DFT results

Q: What does HISS give for a regular Hf-O bond near the interface of monoclinic HfO2(001) on amorphous SiO2 (0.3 Å into the monoclinic HfO2 from interface 1, total charge 0, reaction: Hf-O + HF → Hf-F + H-O) (remark: one path at one site in one model; the bonds that change differ from those named; not checked against measurements)?
A: The energy of the initial state with respect to the neutral site plus free HF is -0.24 eV, the ETS relative to neutral site + HF(g) is 0.11 eV and the FS energy referenced to the separated reactants, neutral site and gas-phase HF is -0.37 eV.

Q: What does HISS give for a regular Si-O bond near the interface of Si4O5N2 on Si(001) (0.7 Å into the Si from interface 1, total charge 0, reaction: Si-O + HF → Si-F + H-O) (remark: one path at one site in one model; not checked against measurements)?
A: The energy of the initial state with respect to the neutral site plus free HF is 0.45 eV, the ETS relative to neutral site + HF(g) is 0.89 eV and the FS energy referenced to the separated reactants, neutral site and gas-phase HF is -0.78 eV.

Q: What does HSE06 give for non-defect Si-O bond near the interface of a-InGaZnO4 covered by a-SiO2 (0.1 Å into the amorphous InGaZnO4 from interface 2, total charge 0, reaction: Si-O + HF → Si-F + H-O) (remark: one path at one site in one model; may include a change elsewhere in the stack; not checked against measurements)?
A: The energy of the initial state with respect to the neutral site plus free HF is 0.17 eV, the ETS relative to neutral site + HF(g) is 1.59 eV and the FS energy referenced to the separated reactants, neutral site and gas-phase HF is 0.45 eV.

Task: estimate the r²SCAN+rVV10 result for a regular Zn-O bond near the interface of amorphous Al2O3 on amorphous InGaZn4O7 (0.2 Å into the amorphous Al2O3 from interface 1, total charge 0, reaction: among the atoms of Zn-O + HF, a step that breaks Zn-O, O-H, O-Al, Al-O, Al-O, Al-O, Al-O and F-H and forms Ga-O, O-Al, O-Al, O-Al, Al-O, Al-F, Al-O, Al-O, Al-O, Al-F, Al-O and O-H) (remark: one path at one site in one model; an end point may not be fully relaxed; the path dips below its start; not checked against measurements).
Answer: energy of the initial state with respect to the neutral site plus free HF 0.00 eV

Task: estimate the r²SCAN+rVV10 result for non-defect In-O bond near the interface of a-InGaZn4O7 covered by a-HfO2 (0.7 Å into the amorphous InGaZn4O7 from interface 2, total charge 0, reaction: among the atoms of In-O + HF, a step that breaks Ga-F, Zn-O, Zn-O, Zn-O, O-Hf, Hf-O, Hf-O and O-H and forms Zn-F, Zn-O, Zn-O, O-Hf, O-Hf, Hf-O, Hf-O and O-H) (remark: one path at one site in one model; an end point may not be fully relaxed; may include a change elsewhere in the stack; not checked against measurements).
Answer: energy of the initial state with respect to the neutral site plus free HF -1.21 eV and FS energy referenced to the separated reactants, neutral site and gas-phase HF -1.04 eV

Task: estimate the r²SCAN+rVV10 result for regular Si-Si bond near the SiO2/Si(001) interface (0.2 Å into the amorphous SiO2 from interface 2, total charge 0, reaction: Si-Si + HF → Si-F + H-Si) (remark: one path at one site in one model; not checked against measurements).
Answer: energy of the initial state with respect to the neutral site plus free HF 0.82 eV, ETS relative to neutral site + HF(g) 1.67 eV and FS energy referenced to the separated reactants, neutral site and gas-phase HF -0.44 eV

Q: What does HISS give for non-defect Ga-O bond near the interface of a-InGaZnO4 covered by a-HfO2 (1.4 Å into the amorphous InGaZnO4 from interface 1, total charge 0, reaction: among the atoms of Ga-O + HF, a step that breaks Ga-O, In-O, In-O, In-O, In-F, In-O, In-O, Zn-O, Zn-O, O-Hf, O-Hf and Hf-O and forms Ga-F, Ga-O, Ga-O, Ga-O, In-O, In-O, In-O, In-O, Zn-O, O-Hf, Hf-O, Hf-O and Hf-H) (remark: one path at one site in one model; may include a change elsewhere in the stack; not checked against measurements)?
A: The energy of the initial state with respect to the neutral site plus free HF is -1.10 eV and the FS energy referenced to the separated reactants, neutral site and gas-phase HF is 0.14 eV.

Q: What does HSE06 give for a regular Al-O bond near the interface of amorphous ZrO2 on amorphous Al2O3 (1.0 Å into the amorphous Al2O3 from interface 1, total charge 0, reaction: among the atoms of Al-O + HF, a step that breaks Zr-F, Zr-F, O-Al, O-H and Al-O and forms O-H, Al-F and Al-F) (remark: one path at one site in one model; an end point may not be fully relaxed; not checked against measurements)?
A: The energy of the initial state with respect to the neutral site plus free HF is -0.05 eV and the FS energy referenced to the separated reactants, neutral site and gas-phase HF is -0.28 eV.